First-principles data

When Ru$_{3}$Ta (R$\bar{3}$m, No. 166) is calculated with r2SCAN meta-GGA, the unscreened free-carrier plasma energy ħω_p is 4.32 eV, the lowest principal unscreened plasma frequency is 4.25 eV, the energy of the lowest plasmon mode is 11.06 eV, the localized surface plasmon resonance quality factor −ε$_{1}$/ε$_{2}$ at 633 nm is 0.08, the absorptance averaged over the solar spectrum in the opaque limit is 32 % and the visible transmittance T$_{vis}$ at a film thickness of 10 nm is 13 %.